[r2SCAN+rVV10] methylated a-SiO₂ slab modeling SiOCH, bearing 2.8 Si-CH₃ groups and 1.4 OH groups per nm², (cyclopentadienyl)tris(dimethylamido)hafnium adsorbed, 1.45 nm² of surface per supercell (remark: one patch of a glass that a learned potential made; the slab may have a lower form): change in the cell's dipole moment on adsorption (positive if its positive end points outward) = 0.46 e Å, zero-point correction to the adsorption energy = 0.04 eV, harmonic entropy of adsorption (250 °C, 1 bar) = -225 J/(mol K)
[r2SCAN+rVV10] amorphous Al2O3 with 7.2 OH per nm², 1,3-dimethylimidazol-2-ylidene adsorbed, 1.11 nm² cell (remark: one patch of a glass that a learned potential made; the slab has a lower form): change in the cell's dipole moment on adsorption (positive if its positive end points outward) = 0.83 e Å, zero-point correction to the adsorption energy = 0.10 eV, harmonic entropy of adsorption (250 °C, 1 bar) = -189 J/(mol K)
[r2SCAN+rVV10] β-Si3N4(0001) with 6.0 Si-H and 6.0 NH per nm², (dimethylamino)trimethylsilane adsorbed, 1.50 nm² cell: change in the cell's dipole moment on adsorption (positive if its positive end points outward) = 0.12 e Å, zero-point correction to the adsorption energy = 0.03 eV, harmonic entropy of adsorption (250 °C, 1 bar) = -182 J/(mol K)